Computed values

Compound; Functional; Remark; 0 K thermochemical threshold energy [eV]
gas-phase ion-pair formation e⁻ + Hf(NMe2)(OH)3 → Hf(OH)3⁺ + NMe2⁻ + e⁻; B2GP-PLYP-D3(BJ)//ωB97X-D3(BJ); not checked against measurements; 9.98
gas-phase dissociative ionization e⁻ + AlMe(NH2) → Al(NH2)⁺ + CH3 + 2 e⁻; PBE0-D3(BJ)//ωB97X-D3(BJ); not checked against measurements; 10.10
the gas-phase ion-pair formation e⁻ + SiF2(NEt2) → SiF(NEt2)⁺ + F⁻ + e⁻; B2GP-PLYP-D3(BJ)//ωB97X-D3(BJ); not checked against measurements; 9.70
electron-impact fragmentation of CH2ClI gas into the cation CH2Cl⁺ and the atomic anion I⁻; r²SCAN-D4//ωB97X-D3(BJ); not checked against measurements; 7.87